DFT results

Ti$_{2}$Se$_{3}$ in P2$_{1}$/m, neutral Ti vacancy (site 2 of 2), 30-atom simulation cell | DFT (r2SCAN) | DOS near E$_{F}$ (about ±0.4 eV): 0.571 states/eV per atom
Au4In3Sn3 in P3m1, Pt substituting for Au (site 4 of 4), 25% Pt | revTPSS | DOS near E$_{F}$ (about ±0.4 eV): 0.349 states/eV per atom
delta-Al$_{3}$Ni$_{2}$, As substitutional on Al (11-fold site), 1 out of 18 | DFT (r2SCAN) | DOS near E$_{F}$ (about ±0.4 eV): 0.253 states/eV per atom
Ca$_{2}$Cu$_{4}$ZnGe$_{3}$ in P$\bar{4}$m2, neutral C interstitial, 30-atom simulation cell | r²SCAN+rVV10 | DOS near E$_{F}$ (about ±0.4 eV): 0.347 states/eV per atom
TaIr in P4/mmm, neutral Ta vacancy, 32-atom cell | hybrid DFT (HSE06) | DOS near E$_{F}$ (about ±0.4 eV): 0.564 states/eV per atom
La2PtPd5 in Pbam, neutral La-on-Pd antisite (site 1 of 3), 32-atom cell | DFT-PBEsol | DOS near E$_{F}$ (about ±0.4 eV): 0.267 states/eV per atom
Al$_{5}$BN$_{3}$As$_{3}$ in P3m1, neutral N vacancy (site 1 of 3), 48-atom simulation cell | vdW-DF3-opt1 | DOS near E$_{F}$ (about ±0.4 eV): 0.136 states/eV per atom
W2IrCo in P4/mmm | HSEsol | DOS near E$_{F}$ (about ±0.4 eV): 0.362 states/eV per atom
La3Fe2Cu2Si4 in Immm, neutral B interstitial, 33-atom cell | DFT-PBEsol | DOS near E$_{F}$ (about ±0.4 eV): 0.659 states/eV per atom
InSb3SeTe5 in R3m, neutral Te vacancy (site 4 of 5), 40-atom cell | mBEEF | DOS near E$_{F}$ (about ±0.4 eV): 0.202 states/eV per atom
ScNi$_{2}$Sb in Fm$\bar{3}$m | optB88-vdW | DOS near E$_{F}$ (about ±0.4 eV): 0.522 states/eV per atom
La5Pb3S in P63/mcm | vdW-DF3-opt2 | DOS near E$_{F}$ (about ±0.4 eV): 0.751 states/eV per atom